With r²SCAN, we obtain for Ni₆AgAu (P4/mmm) (ferromagnetic order) a net magnetic moment μ of 0.49 μB per atom. With GGA-PBEsol, we obtain for NbCo₄Al₃ (I4/mmm) (biaxially strained by +2% in the (001) plane) a net magnetic moment μ of 0.26 μB per atom. With HSEsol, we obtain for TiCoPtZn (F-43m) (remark: not the ground state) a net magnetic moment μ of 0.25 μB per atom. Calculations on BaVNiP₂ (I-4m2) (biaxially strained by +2% in the (001) plane) with SCAN yield a net magnetic moment μ of 0.20 μB per atom.